DFT results

1. Ta2TiC3 (I4/mmm), (110) surface, 8.8 Å film: DFT (LDA) electronic DOS in a window of about ±0.2 eV centered on the Fermi energy 0.241 states/eV per atom